Simulation summary

In the lab, Mo9O26 (phase not stated) shows a formation enthalpy of -6585.8 kJ/mol, or -1.9502 eV/atom (298 K). r²SCAN+U gives monoclinic Mo9O26 (space group P2/c) a formation energy per atom of -1.92 eV per atom. r2SCAN meta-GGA predicts that the lithium neodymium sulfide LiNd2S3 (space group C2/m) has a formation energy per atom of -2.13 eV per atom. r2SCAN meta-GGA predicts that Li4CaGa2 intermetallic (space group P4_2/mnm) has a formation energy per atom of -0.22 eV per atom. In experiments on GeS2 (phase not stated), the formation enthalpy is -125.4 kJ/mol (298 K). r2SCAN meta-GGA predicts that GeS2 (space group I-42d) has a formation energy per atom of -0.40 eV per atom. r2SCAN meta-GGA predicts that HfNiAu intermetallic (space group I4mm) has a formation energy per atom of -0.55 eV per atom. Experiment gives Al2Si2O7 (metakaolinite) a formation enthalpy of -792.7 kcal/mol (298 K). r2SCAN meta-GGA predicts that Al2Si2O7 (space group C2/m) has a formation energy per atom of -3.08 eV per atom. r2SCAN meta-GGA predicts that Pb5Zr2Ti3O15 (PZT 40/60) (space group Pmm2) has a formation energy per atom of -2.60 eV per atom. r2SCAN meta-GGA predicts that the gadolinium scandium niobium oxide Gd2ScNbO7 (space group Imma) has a formation energy per atom of -3.56 eV per atom. r²SCAN+rVV10 gives CdSiAsP (space group I212121) a formation energy per atom of -0.23 eV per atom. r2SCAN meta-GGA gives the zinc gallium tin phosphide ZnGa2SnP4 (space group I-42m) a formation energy per atom of -0.39 eV per atom. r2SCAN meta-GGA gives the rubidium silver scandium bromide Rb2AgScBr6 (space group Fm-3m) a formation energy per atom of -1.70 eV per atom. r2SCAN meta-GGA gives Mn5SiB2 (space group I4/mcm) a formation energy per atom of -0.35 eV per atom.